Simulation summary

a freestanding anatase-phase (I41/amd) TiO₂ nanosheet with (001) faces and 6 cation layers (2×2 cell, with 1 × (3 O replaced by 2 N) on each face per 57 Å² cell) was studied in r²SCAN+rVV10 (remark: not checked against measurements), where its avg. bond length of surface O (bound to 1 cation) equals 1.70 Å, its average partial charge (Bader) on surface O attached to 1 cation equals -1.04 e, its mean bond length of surface oxygen with 2 cation neighbours equals 1.87 Å, its mean net Bader charge of surface O coordinated to 2 metal atoms equals -1.09 e, its mean bond length of surface oxygen with 3 cation neighbours equals 2.00 Å and its mean net Bader charge of surface O coordinated to 3 metal atoms equals -1.22 e.